Calculated properties

Compound; Space group; System; Method; Remark; Result
hexagonal La2O3; P-3m1; F on O's site next to Sr on La's site, in its lowest form at each charge; DD-r2SCAN; not checked against measurements; "relaxation volume in charge state 0 2.6 Å³; biaxial strain coefficient of the formation energy, (001) plane, tensile strain positive, charge state q = 0 -69 meV/%; dE_f/dε for uniaxial stress ∥ [100] (ε > 0 in tension, q = 0, min. over orientations) -23 meV/%; dE_f/dε for uniaxial stress ∥ [100] (ε > 0 in tension, q = 0, max. over orientations) -9 meV/%"
(001)-oriented polar orthorhombic Hf₀.₅Zr₀.₅O₂ (space group Pca2_1) between short-circuited titanium-terminated TiN(111) electrodes; -; 8 cation planes thick, ordered alloy, rock-salt TiN strained to fit the film, abrupt single-domain model, polarization counted from cubic fluorite, with W in place of the metal of the electrode's first plane at its top interface; RPBE on r2SCAN+rVV10 geometries; not checked against measurements; "ferroelectric modulation of the two-interface mean electron barrier (P↑ minus P↓) 0.39 eV; excess energy of the P↑ state over the P↓ state -1.59 J/m²"
wurtzite gallium nitride; P6₃mc; Al_Ga-Mn_Ga associate, charge 0, spin 2, about Cs symmetry, nucleus: Mn with 4 N at 1.95 to 2.02 Å, part of the defect and with the most spin; DD-PBE0 on HSE06 geometries; "transition-metal guests' couplings missed their lab check; the orbital term is left out, and may be large"; "⁵⁵Mn Fermi contact parameter -95.7 MHz; dipolar part T of the ⁵⁵Mn hyperfine interaction (A∥ = a_iso + 2T) 19.9 MHz"
amorphous SiOₓ with x = 1.75 (modelled as Si40O70); -; reaction Si-Si + NH3 → Si-NH2 + H-Si of one molecule with one Si-Si bond, at one 2.37 Å bond picked for a low transition state, with the attacked Si bonded to 2 O and 2 Si, and the leaving Si to 3 O and 1 Si at angles of 103°, 112° and 117° to the bond, in the product; r2SCAN+rVV10; "the glass is a bond-switching model; other bonds change too"; "net Bader charge of the silicon atom under attack 2.27 e; atoms-in-molecules (AIM) net charge of the leaving silicon 3.15 e; QTAIM charge of the molecule's N atom -1.66 e; AIM charge on the hydrogen atom being transferred -0.69 e"
Al3 Ga1 P4; P-43m; Na_Al center, ordered alloy, chemical potentials referenced to the elemental phases; HSE06; not checked against measurements; "formation energy with the Fermi level at midgap 3.60 eV; most stable charge state with the Fermi level at midgap -2 e; defect formation energy ΔH_D,q (q = +1, E_F = E_V) 3.89 eV; defect formation energy ΔH_D,q (q = 0, E_F = E_V) 4.25 eV; defect formation energy ΔH_D,q (q = -1, E_F = E_V) 4.83 eV; defect formation energy ΔH_D,q (q = -2, E_F = E_V) 5.91 eV"
clean a-InGaZnO₄; -; "band of the rock of CH3 bonded to two Zn (mixed with the motion of the slab's own bonds; the lower in wavenumber of 2 such; one mode per cell) at the reacting site after the step AlMe2* → AlMe* + Me* (earlier: AlMe3 monomer dissociates at its bond to Me), A_cell = 1.2 nm²"; GGA-PBEsol; "not checked against measurements; one small patch, and a learned potential made the glass; the product may have lower forms; rough, from few k-points"; per-cell infrared absorption intensity summed over x and y in the surface plane 160 km/mol
a-In-Ga-O (cation ratio In:Ga = 2:1); -; "O atom (bonded to 2 In and 2 Ga; 2.64 Å from the defect) at an O vacancy (charge +2; the missing O was bonded to 3 Ga; nearest metals Ga at 2.2 Å, Ga at 2.5 Å, Ga at 2.6 Å, Ga at 2.8 Å and Ga at 3.1 Å)"; LAK on r2SCAN geometries; "such values missed their lab check; a learned potential made the glass; the structure isn't a minimum in HSE06"; nuclear quadrupole coupling constant C_Q of ¹⁷O 2.77 MHz
Ni (nickel); Fm-3m; Sᵢ center, FM, ground-state site, S–Ni CN = 6, μ_S from H₂S less the released H₂; PBEsol on rescaled RPBE geometries; not checked against measurements; "E_sol (no ZPE) 1.94 eV; energy of solution E_sol corrected for zero-point vibrations using RPBE frequencies 1.88 eV"
N on O's site in amorphous In-Ga-Zn oxide (In:Ga:Zn = 1:1:4); -; -; r²SCAN; "a learned potential made the glass; not checked against measurements, and a related check on crystals missed"; "SD of the (+1/-1) CTL over sites 0.20 eV; standard deviation over sites of the (+1/-1) transition level above the valence band maximum 0.19 eV"
C diffusion along the coincidence interface of Rh(111) with bcc Ta(110); -; 6:5 coincidence cell, rotation angle 19.5°, Ta strained by -0.4% and -2.4%; RPBE; "the same calculation in r2SCAN missed its lab check; an idealized interface; metastable, as the host can rebuild around the defect"; substitutional carbon energy relative to the most stable carbon state there 1.89 eV
BAs (boron arsenide); F-43m; O_i at the As-terminated core of the 90° Shockley partial, Burgers vector 1/6⟨112⟩, line along ⟨110⟩, glide plane (111), core structure: glide set, with the double-period reconstruction, one defect per 13.5 Å of line; r²SCAN; "this method missed its lab check in Si; the clean core has a lower form, which was corrected for; the core shifts or is rebuilt, so it depends on the defects' spacing; the clean dislocation would itself be charged; includes the potential of a charged line, which depends on the cell"; binding energy to the dislocation, positive if they attract, Fermi level 46% of the way up the gap, charge -2 at the core and 0 in the bulk 2.47 eV
a shorted capacitor of wurtzite Al0.67Sc0.33N (0001) between Mo(110) electrodes; -; 8 cation planes thick, ordered alloy with zigzag chains of the rarer cation, bcc Mo strained to fit the film, abrupt single-domain model, with Ru in place of the metal of the electrode's first plane at its top interface, polarized away from the top interface, planes counted from the interface that the polarization points away from; r2SCAN+rVV10; "not checked against measurements; an electrode reconstructed"; "layer-resolved out-of-plane cation–anion polar shift (cation layer 1) 0.49 Å; layer-resolved out-of-plane cation–anion polar shift (cation layer 2) 0.49 Å; layer-resolved out-of-plane cation–anion polar shift (cation layer 3) 0.50 Å; layer-resolved out-of-plane cation–anion polar shift (cation layer 4) 0.50 Å; layer-resolved out-of-plane cation–anion polar shift (cation layer 5) 0.50 Å; layer-resolved out-of-plane cation–anion polar shift (cation layer 6) 0.50 Å"